DFT results

formula; symmetry; case; functional; result
GeSi3C3Sn; R3m; +1% uniaxial strain along [1-100], other dimensions held; optB88-vdW; density of states N(E) averaged over approximately E_F ± 0.2 eV 0.129 states/eV per atom
ordered W0.5Mo0.5Co3; P4/mmm; -; TPSS; "density of states N(E) averaged over approximately E_F ± 0.2 eV 0.558 states/eV per atom; spin polarization near the Fermi level -20.97 %; maximum atom-resolved spin moment 0.394 Bohr magnetons"